Calculated properties

Calculations on CdSc (space group Pm-3m) (in the unit cell of ScAg) with optB88-vdW yield an elastic constant C44 of 74.13 GPa and a Poisson's ratio (Hill average) of 0.329.